- otherwise bare Ge(001)-(2×1), reaction SiHCl2* → SiHCl* + Cl* (decomposition of an adsorbed fragment; the group's Cl moves to a surface Ge atom that is bonded to its site, and its Si atom bonds to a surface Ge atom that is bonded to its site) at neighbouring atoms of two dimers in one row (Ge-SiHCl2 and Ge-H), periodic surface cell, 2.56 nm²: r²SCAN+rVV10 (remark: a state with two lone dangling bonds may have a lower, spin-polarized form; the reference surface relaxed to a lower form) length of the newly formed Cl-Ge bond in the product 2.22 Å, length of the newly formed Si-Ge bond in the product 2.40 Å